Calculated properties

At the r2SCAN meta-GGA level, Ag2UO4 (I4/mmm) shows a density of 7.986 g/cm³, a mean distance to the nearest neighbour of 2.067 Å, a lattice constant a of 4.400 Å, a lattice constant c of 11.12 Å and a mean distance from the Ag site to its 9 nearest neighbours of 2.795 Å.